CoP4 (space group P21/c) by DFT-r2SCAN → calculated density 4.25 g/cm³, decomposition energy (negative if stable) 104 meV/atom, cohesive energy (E_coh) 3.96 eV/atom, density of states at the Fermi energy 0.18 per eV per atom
Co2TiGa (space group Fm-3m) by DFT-PBE → calculated density 7.88 g/cm³, decomposition energy (negative if stable) -136 meV/atom, cohesive energy (E_coh) 5.00 eV/atom, density of states at the Fermi energy 0.37 per eV per atom
ZnPtF6 (space group R-3) by DFT-PBE → calculated density 5.83 g/cm³, decomposition energy (negative if stable) -77 meV/atom, cohesive energy (E_coh) 3.42 eV/atom; vs experimental value: density 6.31 g/cm³ (LiSbF6 type, powder)
KNi3TlS2 (space group R-3m) by r2SCAN+rVV10 → calculated density 5.63 g/cm³, cohesive energy (E_coh) 3.93 eV/atom, density of states at the Fermi energy 0.132 per eV per atom
LiAgF3 (space group P-1) by DFT-r2SCAN → calculated density 4.37 g/cm³, decomposition energy (negative if stable) 51 meV/atom, cohesive energy (E_coh) 3.43 eV/atom
Sc3NiAl3Ge2 (space group P-62m) by DFT-r2SCAN → calculated density 4.60 g/cm³, decomposition energy (negative if stable) -37 meV/atom, cohesive energy (E_coh) 4.71 eV/atom, density of states at the Fermi energy 0.44 per eV per atom
Y2Fe9Al8 (space group R-3m) by DFT-r2SCAN → calculated density 5.37 g/cm³, decomposition energy (negative if stable) 10 meV/atom, cohesive energy (E_coh) 4.47 eV/atom, density of states at the Fermi energy 0.38 per eV per atom
CuMnOF2 (space group C2/m) by r2SCAN+rVV10 → calculated density 4.65 g/cm³, decomposition energy (negative if stable) 137 meV/atom, cohesive energy (E_coh) 4.37 eV/atom
La5Au6In7 (space group Amm2) by DFT-r2SCAN → calculated density 9.94 g/cm³, cohesive energy (E_coh) 3.94 eV/atom, density of states at the Fermi energy 0.46 per eV per atom
Mg2PtO4 (space group Cmmm) by DFT-r2SCAN → calculated density 6.60 g/cm³, decomposition energy (negative if stable) 17 meV/atom, cohesive energy (E_coh) 4.92 eV/atom
SnSe (space group Pm-3m) by HSEsol → calculated density 7.02 g/cm³, decomposition energy (negative if stable) 297 meV/atom; vs experimental value: SnSe (orthorhombic, Pnma): density 6.18 g/cm³
ordered Sr0.2Ca0.8Se (space group I4/mmm) by vdW-DF-cx → calculated density 4.04 g/cm³, decomposition energy (negative if stable) 14 meV/atom
Na2PbHfF8 (space group I-4) by DFT-r2SCAN → calculated density 5.67 g/cm³, decomposition energy (negative if stable) 26 meV/atom, cohesive energy (E_coh) 4.89 eV/atom
Gd2Ni2Pb (space group P4/mbm) by DFT-r2SCAN → calculated density 10.26 g/cm³, decomposition energy (negative if stable) 64 meV/atom, cohesive energy (E_coh) 4.47 eV/atom, density of states at the Fermi energy 0.61 per eV per atom
Mg2VN3 (space group Cmcm) by DFT-r2SCAN → calculated density 3.51 g/cm³, cohesive energy (E_coh) 4.87 eV/atom
UNiSb (space group F-43m) by DFT-PBE → calculated density 10.64 g/cm³, cohesive energy (E_coh) 4.89 eV/atom, density of states at the Fermi energy 1.444 per eV per atom